DFT results

Formula & Symmetry & Case & Theory & Remark & Result \\
\hline
Ti2Co3Ge & P63/mmc & - & LDA & doubtful: it includes the strain energy of another functional's geometry & formation energy per atom -0.49 eV atom⁻¹ \\
As2 In3 P1 & P6$_3$mc & neutral $\mathrm{V_{As}}$ defect (site 1 of 2), 36-atom cell, from the pure elements & rMS-RPBEl & doubtful: it includes the strain energy of another functional's geometry & formation energy 2.15 eV \\
In1 Nb2 & I4/mmm & neutral $\mathrm{In_{Nb}}$ defect, 27-atom cell, Nb-rich & SG4 & doubtful: it includes the strain energy of another functional's geometry & formation energy 0.38 eV \\
Al3 In1 N10 Sc4 Y2 & C2/m & - & HSE06 & doubtful: it includes the strain energy of another functional's geometry & formation energy referenced to the C2/m phases of YSc$_2$In$_2$N$_5$ and YSc$_2$Al$_2$N$_5$ 9.292 meV per atom \\
ordered Ge$_{1.25}$Si$_{1.75}$C & P1 & neutral $\mathrm{V_{Ge}}$ defect (site 1 of 5), 32-atom cell, from the pure elements & r2SCAN & doubtful: a label or description may not fit the structure that was computed & formation energy 0.61 eV \\
Ag1 Au1 Ba1 S2 & C2/m & - & B1WC & - & calculated widest gap in the density of states around E$_F$ 1.626 eV; calculated ε(lowest unoccupied) − ε(highest occupied) 1.626 eV \\
Mo1 Ru2 Si3 Zr3 & Amm2 & - & LDA & - & mean density of states in a window of roughly ±0.4 eV centred on E$_F$ 0.401 states/eV per atom \\
Fe3 Ir1 & - & (100)-oriented slab, about 8 Å thick ({0001} on the underlying hexagonal axes), with Co for the outermost Fe & r2SCAN & - & mean density of states in a window of roughly ±0.2 eV centred on E$_F$ 1.086 states/eV per atom; spin polarisation in the vicinity of the Fermi level -18.44 %; largest local magnetic moment (spin contribution) 2.691 μB \\
Br1 I2 Na3 & Immm & neutral $\mathrm{I_{Br}}$ defect, 30-atom cell, from the pure elements & PBEsol & - & formation energy 0.48 eV \\
BaAs2P & C2/m & (001) surface, 4.5 Å film & PBEsol & - & electron affinity (EA) 2.03 eV \\
Pt1 S8 Sn2 Ti1 & P2/m & neutral $\mathrm{V_{S}}$ defect (next to 2 Sn and 1 Ti), 24-atom cell & rev-vdW-DF2 & - & mean density of states in a window of roughly ±0.4 eV centred on E$_F$ 0.155 states/eV per atom \\
Ni3 Ru1 Si4 Ti4 & Pm & $\mathrm{Sb_{Si}}$ defect (site 4 of 4), 1 in 8 & r2SCAN+rVV10 & - & ΔE$_{sub}$ 1.14 eV \\
Cr1 F8 Sc2 & C2/m & (110) facet, 15.3 Å film & PBEsol+U & - & ionization energy 6.76 eV \\
B2 Fe5 & Cmmm & (100) facet, 7.2 Å film & r2SCAN & - & electron work function 4.13 eV \\
Au1 Fe2 Pd8 & C2/m & (110) facet, 11.2 Å film & HSE06 & - & mean density of states in a window of roughly ±0.2 eV centred on E$_F$ 0.336 states/eV per atom; spin polarisation in the vicinity of the Fermi level -39.47 %; largest local magnetic moment (spin contribution) 3.840 μB \\
BaIrCu & C2/m & La substituting for Ba, 1 in 12 & BEEF-vdW & - & mean density of states in a window of roughly ±0.4 eV centred on E$_F$ 0.501 states/eV per atom \\
Ir4 Mg1 & I4/m & (110) facet, 4.3 Å film & HSEsol & doubtful: it includes the strain energy of another functional's geometry & surface energy per unit area 3.19 J/m2 \\
InGaAsSb & P2221 & (110) surface, 4.3 Å film & PET-MAD-S 1.6 (machine-learned potential) & - & surface energy per unit area 0.41 J/m2 \\
Fe5 Sn1 & P2/m & - & PBEsol+DMFT & - & largest persistent d-electron local moment in the paramagnet 2.220 μB; maximum short-time (τ = 0) d-shell moment 2.548 μB \\
Nb1 Ni2 Si2 & I4/mmm & - & PBEsol & - & mean density of states in a window of roughly ±0.2 eV centred on E$_F$ 0.592 states/eV per atom; modulus of rigidity (Hill average) 87.84 GPa; Young's modulus E in the Hill approximation 231.2 GPa; stiffness matrix element C11 285.6 GPa; stiffness matrix element C12 164.3 GPa; stiffness matrix element C13 163.2 GPa \\
Al4 Co2 Ni1 Rh1 & R$\bar{3}$m & - & HSE06 & - & calculated E$_{gap}$ 0.00 eV \\
BeZnCd2SeTe3 & Cm & - & r2SCAN & - & m$_e$* 0.15 m₀ \\
Ca1 La1 Si2 & Cmcm & - & MACE-MPA-0 (machine-learned potential) & - & softest optical mode frequency at q = 0 (negative if unstable) 94.34 cm^-1 \\
HfTi3C3N & R3m & - & PET-OMAD-S (machine-learned potential) & - & modulus of rigidity (Hill average) 173.9 GPa; Young's modulus E in the Hill approximation 419.9 GPa; stiffness matrix element C11 459.8 GPa; stiffness matrix element C12 123.5 GPa; stiffness matrix element C13 135.1 GPa; stiffness matrix element C33 446.9 GPa \\